DFT results

RbAuTe in P63/mmc, hexagonal, Ba atom occupying a Rb lattice site, 1 in 8 by r2SCAN meta-GGA (remark: doubtful) -> substitution energy -0.81 eV
Zr5Mo in P4/mmm, tetragonal, (110) facet, 9.3 Å film by HSE06 hybrid DFT -> work function 4.00 eV
Y3NiZn2Al3 in P-62m, hexagonal, (10-10) facet, 12.0 Å film by vdW-DF3-opt2 (remark: doubtful: the k-mesh, or the interpolation on it, may be too coarse) -> density of states within about 0.2 eV of the Fermi level 0.762 states/eV per atom
ilmenite-type ZnGeO3 in R-3, rhombohedral, Mn atom occupying a Ge lattice site, 1 in 8 by r2SCAN+rVV10 -> calculated widest gap near the Fermi level 3.001 eV, calculated gap between filled and empty levels 3.001 eV
WMo2Se6, two-dimensional structure by DFT (PBEsol) -> electron affinity 3.71 eV
SrRhNiGa2 in I-4m2, tetragonal, neutral C in an interstitial position, 25-atom cell, from the pure elements by HSE06 hybrid DFT (remark: doubtful: it includes the strain energy of another functional's geometry) -> formation energy 2.37 eV
Cd6SSe2Te3 in Pmm2, orthorhombic, Sb atom occupying a Se lattice site, 1 in 4 by r2SCAN+rVV10 (remark: doubtful: the moment doesn't fit the electron count, so bands are partly filled on this k-mesh) -> net spin moment of the cell 0.778 μB, largest spin moment on one atom 0.239 μB
Nb2CoNi3 in P63/mmc, (10-10) surface, 12.3 Å film by HSE06 hybrid DFT (remark: doubtful: it includes the strain energy of another functional's geometry) -> surface energy 2.36 J/m²
LaC8 in P6/mmm, hexagonal by PET-OMAD-S (machine-learned potential) -> formation energy -0.03 eV per atom
HfNbCrN3 in C2/m, monoclinic by HISS (remark: not the ground state) -> density of states within about 0.4 eV of the Fermi level 0.105 states/eV per atom, spin polarisation near the Fermi level -6.14 %, largest spin moment on one atom 3.191 μB
Sc3ZnGa3Ge2 in P-62m, (10-10) surface, 17.6 Å film by DFT (PBEsol) -> surface energy 1.15 J/m²
Zr8N2O in C2/m, (010) surface, 7.6 Å film by r2SCAN meta-GGA -> surface energy 2.13 J/m²
Ba3AuAg3 in C2/m, monoclinic, (001) facet, 15.9 Å film by SevenNet-0 (machine-learned potential) -> surface energy 0.29 J/m²
SrCoTeO5 in C2/c, monoclinic by DFT (PBEsol) -> magnetic moment 0.38 μB per atom
Ta2Au in Fmmm, orthorhombic, (100) facet, 9.1 Å film by DFT-LDA (remark: doubtful: it includes the strain energy of another functional's geometry) -> surface energy 2.70 J/m²
V6Co5Ir in Immm, orthorhombic by PET-OMat-S (machine-learned potential) -> volume 12.5 Å³ per atom
BaInGe in P3m1, (11-20) surface, 4.6 Å film by DFT (PBEsol) -> work function 3.27 eV
ZrTaSe2Te2 in P-3m1, neutral Ta-on-Te antisite, 24-atom cell, from the pure elements by rev-vdW-DF2 (remark: doubtful: it includes the strain energy of another functional's geometry) -> formation energy 2.81 eV
Sr8Rh5 in Pm-3m, cubic, neutral vacant Sr site, 26-atom cell, Sr-rich by r2SCAN meta-GGA -> formation energy 1.68 eV
Fe4Co4PtNi in Amm2, orthorhombic, (010) facet, 5.4 Å film by HSE06 hybrid DFT -> density of states within about 0.2 eV of the Fermi level 0.238 states/eV per atom, spin polarisation near the Fermi level -18.80 %, largest spin moment on one atom 3.436 μB
Sn2Ge2S3Se5 in P3m1, trigonal, neutral Sn-on-Ge antisite defect (next to 6 Se), 36-atom cell by optB88-vdW -> calculated gap between filled and empty levels 0.023 eV
TiTaAl in P63/mmc, hexagonal by r2SCAN meta-GGA -> density of states within about 0.2 eV of the Fermi level 0.345 states/eV per atom
CaTcF6 in Fm-3m, cubic, neutral vacant Tc site, 32-atom cell by mBEEF (remark: doubtful: the average over energy may be far from the value at the Fermi level itself, and can even change the other way) -> density of states within about 0.4 eV of the Fermi level 1.299 states/eV per atom
LaZnGa3 in P-1, triclinic by DFT (PBEsol) -> density of states within about 0.4 eV of the Fermi level 0.320 states/eV per atom